- Ga3Al2AsSb4 (R3m), -0.8% uniaxial strain along [0001]: DFT (PBEsol) lowest optical phonon at the zone centre (negative if imaginary) 32.47 cm⁻¹